{"formula": "rhombohedral K₂O₆BrCl", "sg": "R3m", "case": "+3.6% uniaxial strain along [1-100]", "xc": "PET-OMAD-S+D3(BJ) (machine-learned potential)", "V/N [Å³/atom]": 16}
{"formula": "TiMoS4", "sg": "P-6m2", "case": "-1.5% uniaxial strain along [1-100]", "xc": "optB88-vdW", "remark": "doubtful", "density of states within about 0.2 eV of the Fermi energy [states/eV per atom]": 0.167}
{"formula": "tetragonal TiSi₅N₈", "sg": "I4̄", "xc": "DFT-LDA", "lowest zone-center optical phonon frequency (negative if imaginary) [cm^-1]": 128.2, "mean high-frequency relative permittivity": 5.521, "long-wavelength refractive index n∞ averaged over polarisation directions": 2.350, "ne − no": 0.051}
{"formula": "IrMoO5", "sg": "Amm2", "xc": "SevenNet-0 (machine-learned potential)", "V/N [Å³/atom]": 14}
{"formula": "Ta2CS", "sg": "R-3m", "case": "-3.6% biaxial strain in the (10-10) plane", "xc": "GGA-PBEsol", "a [Å]": 3.283, "cell length c [Å]": 17.21, "density ρ [g/cm³]": 13.05, "average nearest-neighbor distance ⟨dNN⟩ [Å]": 2.245, "minimum distance from C to its nearest neighbors [Å]": 2.135, "d_max from C to its first coordination shell [Å]": 2.187}
{"formula": "rhombohedral Al₈AsP₃Sb₄", "sg": "R3m", "case": "+3% uniaxial strain along [11-20]", "xc": "GGA-PBE", "computed minimum direct energy gap [eV]": 0.199}
{"formula": "orthorhombic titanium cobalt silicide TiCoSi", "sg": "Pnma", "xc": "rSCAN", "density of states within about 0.4 eV of the Fermi energy [states/eV per atom]": 0.698}
{"formula": "monoclinic ordered HfGe₀.₅Si₁.₅", "sg": "C2", "case": "on the lattice of Ti2GeSi3", "xc": "r2SCAN meta-GGA", "density of states within about 0.2 eV of the Fermi energy [states/eV per atom]": 0.256}
{"formula": "monoclinic titanium tantalum vanadium carbide Ti₄Ta₃VC₈", "sg": "C2/m", "case": "+2.4% uniaxial strain along [001]", "xc": "DFT-LDA", "remark": "doubtful: the average over energy may be far from the value at the Fermi level itself, and can even change the other way", "density of states within about 0.4 eV of the Fermi energy [states/eV per atom]": 0.353}
{"formula": "CuF₂ (copper(II) fluoride)", "case": "ultrathin sheet", "xc": "GGA-PBEsol", "average nearest-neighbor distance ⟨dNN⟩ [Å]": 1.916, "thickness excluding van der Waals radii [Å]": 1.894, "a [Å]": 3.400, "lattice parameter b [Å]": 5.226, "avg. NN distance at the Cu site (4 neighbors) [Å]": 1.919}
{"formula": "cubic barium chromium oxide BaCrO₃", "sg": "Pm3̄m", "case": "on the lattice of BaMoO3", "xc": "MS2", "magnetic moment [μB per atom]": 0.4}
{"formula": "CaF2-type PtGa₂", "case": "-0.8% biaxial strain in the (001) plane", "lab value": "unstrained PtGa2 (CaF2 type, Fm-3m): band gap = 0 eV (a metal, no gap)", "xc": "DFT-LDA", "computed energy gap [eV]": 0.0}
{"formula": "γ′-Fe₃PdN", "case": "-1.2% biaxial strain in the (001) plane", "xc": "GGA-PBE", "magnetic moment [μB per atom]": 1.6}
{"formula": "Mo3TaS8", "sg": "P-6m2", "xc": "GGA-PBE", "remark": "doubtful: it includes the strain energy of another functional's geometry", "formation energy per atom [eV per atom]": -0.9}
{"formula": "orthorhombic niobium tungsten molybdenum selenide Nb₂WMoSe₈", "sg": "Imm2", "xc": "optB88-vdW", "density of states within about 0.4 eV of the Fermi energy [states/eV per atom]": 0.401}
{"formula": "monoclinic BaPCl", "sg": "Cc", "case": "-2% biaxial strain in the (001) plane", "xc": "r2SCAN meta-GGA", "strain-induced change in total energy [meV/atom]": 4.335, "half-trace of the in-plane stress tensor (compression negative) [GPa]": -1.040}